Task: estimate the PBE result for a 2D sheet of As₄P₃Br₃.
Answer: lattice parameter a 3.651 Å, unit-cell parameter b 24.72 Å and thickness between the outermost atoms 4.251 Å

Q: What does r2SCAN give for Al3BiAsSb [P3m1]?
A: The lattice parameter a is 4.292 Å, the lattice parameter c is 10.54 Å, the crystal density is 4.803 g/cc, the mean NN distance is 2.586 Å and the closest atom–atom distance is 2.471 Å.

Task: estimate the rev-vdW-DF2 result for a sheet of Ni3Cl5Br [Cm] (2 layers).
Answer: magnetic moment 0.67 Bohr magnetons per atom

Task: estimate the PBEsol result for an antifluorite lithium telluride(110) slab (t_film = 11.5 Å).
Answer: theoretical Eg (direct) 2.636 eV

Task: estimate the PBEsol result for the (010) surface of Zn5S4Se [Cm] (5.7 Å film).
Answer: E_vac − E_VBM 5.91 eV

Q: What does PBEsol give for a C16 Zr₂Fe(101) slab (t_film = 6.3 Å)?
A: The E_surf is 2.02 J/m^2.

Q: What does rev-vdW-DF2 give for a 2D sheet of ordered W₀.₅Mo₀.₅Te₂ [Pmma] (number of layers: 2)?
A: The EA is 3.98 eV.

Task: estimate the HSE06@PBE result for Ga₂Al₅As₅Sb₂ [R3m].
Answer: theoretical width of the largest electronic gap close to EF 0.884 eV and theoretical energy gap between occupied and unoccupied states 0.884 eV

Task: estimate the PBEsol result for the Ge(Si)⁰ defect (next to 4 Ge) in Si₃CGe₂ [P3m1] (24 atoms/cell).
Answer: average DOS within approximately ±0.4 eV of the Fermi level 0.147 states/eV per atom

Task: estimate the WC result for Si₄GeC₃ [P4̄3m] (remark: doubtful: it includes the strain energy of another functional's geometry).
Answer: ΔHf 0.18 eV atom⁻¹

Task: estimate the MACE-MPA-0+D3(BJ) (machine-learned potential) result for Y2AsPO8 [I-4m2].
Answer: volume 12.8 A^3/atom

Task: estimate the PBE result for Ti₂Pt₂AlAs [Pmn2₁] (remark: doubtful: the average over energy may be far from the value at the Fermi level itself, and can even change the other way).
Answer: average DOS within approximately ±0.4 eV of the Fermi level 0.561 states/eV per atom

Q: What does PBEsol give for awaruite (FeNi₃) (remark: doubtful: the cell and its end members may not have kept one structure)?
A: The ΔH_mix from the Fm3̄m end members Fe and Ni is -98.55 meV atom⁻¹.

Q: What does MACE-MPA-0 (machine-learned potential) give for the Liᵢ⁰ defect in ThHf₂O₆ [P3̄1m] (27-atom host supercell, chemical potentials taken from the elemental phases)?
A: The energy of formation is -0.48 eV.

Q: What does RPBE+D3 give for Bi₂SSeTe [R3m]?
A: The ΔHf is -0.37 eV atom⁻¹.

Task: estimate the PBEsol result for a Mo₃TlTe₃(0001) slab [P6₃/m] (t_film = 9.1 Å).
Answer: EA 4.36 eV

Q: What does PBE give for a MgAl₄(010) slab [P1̄] (t_film = 18.8 Å) (remark: doubtful: it includes the strain energy of another functional's geometry)?
A: The E_surf is 0.87 J/m^2.

Task: estimate the r2SCAN result for VCo2Al [Fm-3m] (remark: doubtful: the average over energy may be far from the value at the Fermi level itself, and can even change the other way).
Answer: electron spin polarization in an energy window around EF 88.70 %

Task: estimate the r2SCAN result for Pb₄Hf₂TiSnO₁₂ [I4mm].
Answer: electron effective mass 0.32 m0

Q: What does PBE give for the La(Fe)⁰ defect in LaFeSi [P4/nmm] (24-atom host supercell, chemical potentials taken from the elemental phases) (remark: doubtful: it includes the strain energy of another functional's geometry)?
A: The energy of formation is 3.95 eV.

Q: What does PBEsol give for WC-type molybdenum phosphide?
A: The lattice parameter a is 3.209 Å, the lattice parameter c is 3.172 Å, the crystal density is 7.450 g/cc, the mean NN distance is 2.439 Å and the closest atom–atom distance is 2.439 Å.
Experiment gives it a = 3.23, c = 3.2 Å (WC type) and a density of 7.34 g/cm³ (hexagonal, 298 K).

Task: estimate the r2SCAN result for the V(Mg)⁰ defect (site 1 of 3) in Mg₅ZnO₆ [C2/m] (24 atoms/cell).
Answer: average outward breathing displacement of the defect's nearest neighbours 0.119 Å and largest displacement magnitude among host-lattice atoms 0.144 Å

Task: estimate the LDA result for an InGa₃AsPSb₂(010) slab [Cm] (t_film = 8.4 Å).
Answer: E_vac − E_VBM 4.93 eV

Q: What does LDA give for ordered Sn₀.₁₂₅Si₀.₃₇₅Ge₀.₅ [P4̄3m]?
A: The theoretical band gap is 0.23 eV.

Task: estimate the PBEsol0 result for thortveitite (scandium disilicate) [C2/m].
Answer: theoretical Eg (direct) 7.360 eV

Q: What does LDA give for VPtSi [F4̄3m]?
A: The magnetic moment is 0.32 Bohr magnetons per atom.

Task: estimate the r2SCAN result for an ordered Hf₀.₅Ti₀.₅Si(010) slab [P2₁/m] (t_film = 3.7 Å) (remark: doubtful: it includes the strain energy of another functional's geometry).
Answer: E_surf 2.00 J/m^2

Q: What does PBE+D3(BJ) give for Zr₂S₂SeTe [Pm]?
A: The volume is 24.4 A^3/atom.

Task: estimate the PBE result for a ZrWTe₈(100) slab [P422] (t_film = 19.8 Å).
Answer: E_surf 0.15 J/m^2

Task: estimate the optB88-vdW result for a sheet of α-SnO [P4/nmm] (1 layer).
Answer: cleavage energy 0.47 J/m^2

Task: estimate the PBE result for the Cu(Al)⁰ defect in Cu₂AlGaO₄ [P3̄m1] (32 atoms/cell).
Answer: net spin magnetization integrated over the cell 1.982 Bohr magnetons and maximum local spin moment 0.754 Bohr magnetons

Q: What does LDA give for scandium nitride [Fm3̄m]?
A: The average DOS within approximately ±0.4 eV of the Fermi level is 0.043 states/eV per atom.